[DFT-LDA] TiB [Pnma], +1% biaxial strain in the (001) plane, other dimensions held: density of states within about 0.2 eV of the Fermi energy = 0.509 states/eV per atom, strain energy Es = 2.951 meV/atom, half-trace of the in-plane stress tensor (compression negative) = 5.867 GPa
[GGA-PBEsol] Al7 N8 Y1 [P3m1]: theoretical electronic band gap = 2.5 eV